Computed values

We ran DFT-PBEsol on Mn5B3 (I4/mcm) and found that its V/N is 9 Å3/atom.